Computed values

Mg₂NiRh (space group Fm3̄m); r²SCAN; Ni 3d orbital occupancy per atom: 9.1; centre of gravity of the occupied Ni 3d states with respect to the Fermi energy: -1.24 eV; Rh 4d orbital occupancy per atom: 9.0; centre of gravity of the occupied Rh 4d states with respect to the Fermi energy: -2.02 eV